Task: estimate the DFT-r2SCAN result for interstitial B at the Σ9 (221)[1-10] symmetric tilt grain boundary in CsCl-type NiAl (1.35 solute atoms per nm²) (remark: not checked against measurements; a lower structure may exist).
Answer: E_seg at the most stable site vs. the same site type in bulk NiAl (negative if bound) -1.97 eV